We ran r²SCAN on an added Cd atom in hexagonal Ti<sub>2</sub>AlN (P6<sub>3</sub>/mmc) (having taken the site of one Al, which it pushed off) and found that its magnetic moment of Cd is 0 μB, its relaxation volume is 17.2 Å³, its shortest Cd-Ti distance is 2.84 Å and its shortest Cd-Al distance is 2.93 Å.

We ran rev-vdW-DF2 on H2O adsorbed on Ru(10-15) precovered with 1.2 dmpd per nm² (1.69 nm² cell, dmpd: 2,4-dimethylpentadienyl) and found that its shortest bond from adsorbate O to surface Ru is 2.27 Å and its O-H bond length within the adsorbate is 0.99 Å.

When the gas-phase dissociative electron attachment e⁻ + ScCl2(NHtBu) → ScCl(NHtBu) + Cl⁻ is calculated with ωB97M-V//ωB97X-D3(BJ) (remark: not checked against measurements), the thermochemical threshold energy at 0 K is 1.75 eV.

We ran r2SCAN-D4/SMD//B3LYP-D4 with 12 explicit outer waters on the equilibrium [Sb(OH)<sub>6</sub>]⁻ + C<sub>6</sub>H<sub>6</sub>O<sub>2</sub> ⇌ [Sb(C<sub>6</sub>H<sub>4</sub>O<sub>2</sub>)(OH)<sub>4</sub>]⁻ + 2 H<sub>2</sub>O in aqueous solution (ligand, in any protonation state: catecholate) (remark: not checked against measurements, and ωB97M-V/SMD's mean absolute error on binding constants is 2.5 log units) and found that its log10 of the equilibrium constant at 25 °C is 4.5.

We ran CCSD(T)//ωB97X-D3(BJ) on the gas-phase dissociative ionization e⁻ + NMe2Pr → nPr + NMe2⁺ (rearranged) + 2 e⁻ (parent molecule: N,N-dimethylpropylamine) and found that its thermochemical threshold energy at 0 K is 9.07 eV.

We ran r2SCAN+rVV10 on ZnO, layered hexagonal, buckling suppressed by constraint, cation-site dopants Li (25%) and In (25%) (stress-free, one quasi-random Zn24Li12In12O48 cell) and found that its effective coordination number of Zn is 4.2, its mean bond length of Zn is 2.014 Å, its effective coordination number of Li is 3.9, its mean bond length of Li is 2.029 Å, its effective coordination number of In is 4.7 and its mean bond length of In is 2.114 Å.

We ran HSE06 ΔSCF on r2SCAN+rVV10 geometries on a C atom (in C3H9Si; bonded to 3 H and Si; C-Si 1.86 Å; one of 2 alike) of reacted SiHMe3 (split into C3H9Si (on Hf and O) and H (on Hf)) on bare, unpassivated (001) surface of the monoclinic polymorph of HfO<sub>2</sub> (coverage 0.95 per nm²) (remark: not checked against measurements; the surface is metastable, as it has a lower form; other products may be lower) and found that its core-level C 1s binding-energy shift (relative to C bonded to 3 H and Si in gaseous SiHMe3) is -0.26 eV.

When antipolar orthorhombic (Pbca) Hf0.5Zr0.5O2 with K on 6.25% of the cation sites and compensating vacancies on 4.69% of the O sites (stress-free, one quasi-random Hf15Zr15K2O61 cell) is calculated with r2SCAN+rVV10, the volume per cation site is 33.72 Å³.

We ran harmonic transition-state theory on rev-vdW-DF2 on the reaction SiH(CH<sub>3</sub>)<sub>3</sub>* → SiH(CH<sub>3</sub>)<sub>2</sub>* + CH<sub>3</sub>* on Mo(110) precovered with 2.3 acac per nm² (1.75 nm² cell, acac: acetylacetonate) (remark: this method missed its lab check on clean surfaces' barriers; the layer has a lower arrangement that the search missed; only an estimate, as no saddle converged; may be too fast, as any rise to the separated fragments isn't counted; further bonds break past the saddle) and found that its log10 of the forward rate constant in s⁻¹ (200 °C) is -1.2, its log10 of the forward rate constant in s⁻¹ (300 °C) is 0.8, its log10 of the forward rate constant in s⁻¹ (400 °C) is 2.3 and its log10 of the reaction probability per collision from the gas (300 °C, if the layer doesn't block it) is -11.5.

When an O atom (bonded to 1 In and 2 Ga; 3.30 Å from the defect) at an O vacancy with two H 3.9 and 4.1 Å away (charge 0; as two H on metals; the missing O was bonded to 3 Ga; the metals nearest to the vacant site are Ga at 2.1 Å, Ga at 2.1 Å, Ga at 2.8 Å, Ga at 2.9 Å and Ga at 2.9 Å) in amorphous In-Ga oxide (In:Ga = 1:5) is calculated with HSE06 on r2SCAN geometries (remark: such values missed their lab check; a learned potential made the glass; includes a lasting rearrangement of the glass), the quadrupole coupling C_Q of ¹⁷O is 5.37 MHz.

We ran ωB97M-V/SMD//B3LYP-D4 on the second intermediate in the aqueous oxidation of the Si-Si bond of SiHF2-SiH3 (a cluster model of silicon) by H2O2 with F⁻ (3 further explicit waters, etchant at 1 mol/L, its parts already together, multistep oxidation; at this point: adduct) and found that its Si-Si Wiberg bond order (bond to the leaving group) is 0.88, its intrinsic atomic orbital charge on the central Si is 1.32 e, its intrinsic atomic orbital charge on the leaving Si is 0.28 e and its Si-O Wiberg bond order (new bond) is 0.52.

We ran PBEsol on the band of the Hf-N stretch of N bonded to two C and Hf (mixed with the N-C stretch of CH2 bonded to C and N; the 2nd highest in wavenumber of 3 such; one mode per cell) at the reacting site after the step O-H* + Hf(NEtMe)4 → O-Hf(NEtMe)3* + HNEtMe on Ge(100)-(2×1), with one OH and one H on each dimer, and every OH on the same side of the row (1.3 nm² cell) (remark: the product may have lower forms) and found that its mean length of the stretching bonds is 2.049 Å.

We ran LAK ΔSCF on r2SCAN geometries on a Ga atom (neighbours O at 1.81, 1.82 and 1.93 Å; H at 1.65 Å; nearest metal Zn at 3.00 Å; 1.65 Å from the defect) at an O vacancy holding two H (charge +2; as one H on metal and a hydroxyl; the missing O was bonded to 1 Ga and 2 Zn; nearest metals Ga at 1.7 Å, Zn at 2.1 Å, Zn at 2.1 Å, Zn at 2.9 Å and Zn at 3.8 Å) in amorphous GaZnO_x (Ga/Zn = 1/1) (remark: not checked against measurements; a learned potential made the glass; without the cell's charged background, about 0.2 eV higher per unit of positive charge) and found that its core-level Ga 2p binding-energy shift (relative to its element's mean in the defect-free film) is 0.56 eV.

When an ordered monolayer of the amine C8H19N (R-NH2 → RNH2*, R = octyl) on pristine (10-10) surface of wurtzite ZnO (3.98 molecules per nm², 2 per cell) is calculated with BEEF-vdW on rev-vdW-DF2 geometries (remark: this kind of calculation missed its lab check; such changes were mostly too negative), the change in work function on coating (the step in the vacuum level, with no band bending) is -2.44 eV.

When randomly placed Ge atoms on W sites in cubic tungsten (Im-3m) (3.0 per 100 lattice sites, atoms at rest, averaged over directions) is calculated with LDA + Kubo-Greenwood on PBEsol geometries (remark: spin-orbit coupling, which is left out, would probably raise it), the residual resistivity is 24.2 μΩ cm and the residual resistivity per defect concentration is 8.1 μΩ cm per % of sites.

We ran DD-r2SCAN on Zn on Si's site next to Zn on Si's site in diamond cubic Si (Fd-3m) (in its lowest form at each charge) (remark: the spin is unsure) and found that its relaxation volume (charge 0) is 5.2 Å³, its slope of the formation energy with tensile biaxial strain in the (001) plane (charge 0) is -41 meV/%, its slope of the formation energy with tensile strain under uniaxial stress along [110] (charge 0, minimum over orientations) is -52 meV/% and its slope of the formation energy with tensile strain under uniaxial stress along [110] (charge 0, maximum over orientations) is 14 meV/%.

We ran r²SCAN on an O atom (bonded to 3 In; 3.00 Å from the defect) at an O vacancy (charge +2; the missing O was bonded to 2 In and 1 Zn; nearest metals Zn at 2.1 Å, In at 2.4 Å, In at 2.8 Å, Zn at 3.1 Å and Zn at 3.1 Å) in amorphous multicomponent oxide with In, Ga and Zn cations in a mole ratio of 2:1:3 (remark: such values missed their lab check; a learned potential made the glass; includes a lasting rearrangement of the glass) and found that its quadrupole coupling C_Q of ¹⁷O is 4.34 MHz and its field-gradient asymmetry η is 0.30.

We ran DD-PBE0 on HSE06 geometries on a substitutional Mn impurity at the Ti site (Mn<sub>Ti</sub>) in anatase (titanium dioxide) (charge +1, spin 2, about Cs symmetry, nucleus: Ti with 6 O at 1.91 to 1.99 Å, 3.0 Å from the atom with the most spin) (remark: not checked against measurements; a lower, rearranged state exists; a state with opposed spins is lower; the ground state is unsure) and found that its quadrupole coupling eQVzz/h of ⁴⁷Ti is -5.35 MHz.

When Cl on O's site in amorphous InGaZnO4 is calculated with HSE06 (relaxed in HSE06) (remark: a learned potential made the glass; not checked against measurements; some of the neutral vacancies are shallow in r2SCAN, and may ionise in a larger cell), the standard deviation over sites of the Fermi level, counted upwards from the conduction band minimum, at which the ion takes two electrons and parts into a neutral O vacancy and a distant ion (charge +1) is 0.42 eV.

We ran r2SCAN ΔSCF on r2SCAN+rVV10 geometries on a Cl atom (bonded to Si; one of 2 alike) of intact adsorbed SiCl2 on α-quartz SiO2(0001) with 9.7 geminal silanols per nm² (coverage 0.70 per nm²) (remark: its lab check passed, but had no case like this) and found that its core-level Cl 2p3/2 binding energy (from the vacuum level of the adsorbate-free surface, calibrated to one measured line) is 204.53 eV.

When Ti-substituted Hf<sub>0.5</sub>Zr<sub>0.5</sub>O<sub>2</sub> with the tetragonal P42/nmc structure and an Ti cation fraction of 12.5% (clamped to the polar phase's (111) plane at +2% biaxial strain, in its own lowest orientation, one quasi-random Hf14Zr14Ti4O64 cell) is calculated with r2SCAN+rVV10 (remark: the tetragonal cell is distorted, and is tetragonal only on average), the volume per cation site is 33.62 Å³ and the mean in-plane stress (positive if tensile) is 0.9 GPa.

We ran ωB97M-V/C-PCM//B3LYP-D4 on aqueous H<sub>2</sub>SO<sub>5</sub> oxidation of the Si-C bond in a Si(OH)F<sub>2</sub>-CH<sub>3</sub> cluster representing low-k SiCOH (3 further explicit waters, etchant at 1 mol/L, its parts already together, multistep oxidation) (remark: this method missed its lab check; the change with temperature is unreliable; B3LYP-D4 and ωB97M-V disagree, so the saddle may be misplaced; probably too high, as this functional overestimates saddles with a long O-O bond) and found that its log10 of the Eyring rate per bond in s⁻¹ (80 °C, 1 mol/L of preassociated etchant) is -12.4 and its log10 of the Eyring rate per bond in s⁻¹ (130 °C, 1 mol/L of preassociated etchant) is -10.4.

When the Al(CH<sub>3</sub>)<sub>2</sub>ClI* → Al(CH<sub>3</sub>)<sub>2</sub>Cl* + I* step on the (101) face of Al/Cu-terminated θ-CuAl<sub>2</sub> is calculated with harmonic transition-state theory on optB88-vdW//rev-vdW-DF2 (remark: the same calculation in rev-vdW-DF2 missed its lab check on barriers), the log10 of the forward rate constant in s⁻¹ (200 °C) is 9.9, the log10 of the forward rate constant in s⁻¹ (300 °C) is 10.4, the log10 of the forward rate constant in s⁻¹ (400 °C) is 10.8 and the log10 of the backward rate constant in s⁻¹ (300 °C, per site at unit coverages) is 6.2.

When substitutional In on the P site near the In-terminated InP(001) surface covered with Al<sub>2</sub>O<sub>3</sub> (4.7 Å into the InP from interface 2, the lower cation-terminated (001) face of InP against Al2O3, at a site bonded to 4 In) is calculated with r²SCAN (remark: one site in one model; a metastable level in HSE06; the same calculation in HSE06 missed its lab check), the transition level above valence band of InP (+2/+1) is 0.18 eV and the transition level above valence band of InP (+1/0) is 0.30 eV.

When an O atom (of a hydroxyl; neighbours Zn at 1.98 Å (which has 4 O), In at 2.21 Å (3 O); H at 0.980 Å; 0.98 Å from the defect) at interstitial H (charge -1; as a hydroxyl; nearest metals Zn at 2.4 Å, In at 2.5 Å, Zn at 2.6 Å, In at 2.8 Å and In at 3.1 Å) in amorphous InZnO_x (In/Zn = 2/1) is calculated with HSE06 on r2SCAN geometries (remark: such values missed their lab check; a learned potential made the glass; metals trap two of the electrons, and in HSE06 such forms are almost never as stable as charge +1; includes a lasting rearrangement of the glass), the quadrupole coupling C_Q of ¹⁷O is -5.47 MHz and the field-gradient asymmetry η is 0.77.

When an F atom (bonded to Nb; F-Nb 1.89 Å; one of 4 alike) of intact adsorbed NbF5 on clean Cu(111) surface (coverage 1.14 per nm²) is calculated with RPBE ΔSCF on r2SCAN+rVV10 geometries (remark: its lab check passed, but had no case like this), the core-level F 1s binding energy (from the Fermi level, calibrated to one measured line) is 684.55 eV.

We ran r²SCAN on cubic cobalt monosilicide (P2<sub>1</sub>3) (B20 structure, in tension along [110], other stresses relaxed) and found that its transverse strain (along [001], at 1% tensile strain) is -0.3 %, its transverse strain (along [001], at 2.5% tensile strain) is -0.7 %, its transverse strain (along [001], at 5% tensile strain) is -1.3 %, its transverse strain (along [001], at 7.5% tensile strain) is -1.9 %, its transverse strain (along [001], at 10% tensile strain) is -2.5 % and its transverse strain (along [001], at 12.5% tensile strain) is -3.0 %.

We ran r2SCAN on HSE06 geometries on the Li–Sc complex (Li<sub>Ga</sub>–Sc<sub>Ga</sub>) in gallium nitride (charge -1, spin 1/2, about C1 symmetry, nucleus: N with 4 Ga at 1.95 to 1.96 Å, 2.99 Å from the atom with the most spin) and found that its quadrupole coupling eQVzz/h of ¹⁴N is 0.17 MHz and its net spin on the atom (in its Voronoi cell) is 0.050 electrons.

We ran rev-vdW-DF2//r2SCAN+rVV10 on the ligand transfer F* + HCl → Cl* + HF, which hands Cl to a top Sn atom (originally bonded to 6 F) on SnF<sub>4</sub>(001) (1.65 nm² cell) (remark: not checked against measurements) and found that its adsorption energy before reaction (negative if bound) is -0.18 eV and its reaction energy (from the separated reactants to the separated products) is -0.33 eV.

We ran r²SCAN on an O atom (bonded to 2 Ga and 2 Zn; to 2 Ga and 1 Zn without the defect; 2.91 Å from the defect) at interstitial H (charge -1; as H on metal; nearest metals Ga at 1.7 Å, Zn at 1.7 Å, Ga at 3.0 Å, Ga at 3.1 Å and Ga at 3.2 Å) in amorphous GaZnO_x (Ga/Zn = 5/1) (remark: such values missed their lab check; a learned potential made the glass; usually not the lowest form at this charge; includes a lasting rearrangement of the glass) and found that its quadrupole coupling C_Q of ¹⁷O is -3.73 MHz and its field-gradient asymmetry η is 0.67.

When the third transition state in the aqueous cleavage of the Si-P bond of Si(OH)3-PH2 (a cluster model of phosphorus-doped silicon) by water (3 further explicit waters, in pure water, associative path; at this point: H transfer) is calculated with ωB97M-V/SMD//B3LYP-D4, the intrinsic atomic orbital charge on the central Si is 1.95 e and the intrinsic atomic orbital charge on the leaving P is -0.67 e.

When Ti diffusion along the Σ5 (001) twist grain boundary in fcc Al is calculated with RPBE (remark: the same calculation in r2SCAN missed its lab check), the migration barrier of the pair of substitutional Ti and a vacancy on Al sites (along [-130]) is 1.20 eV, the migration barrier of the Ti interstitial or interstitialcy (along [310]) is 0.93 eV and the migration barrier of the Ti interstitial or interstitialcy (along [-130]) is 0.95 eV.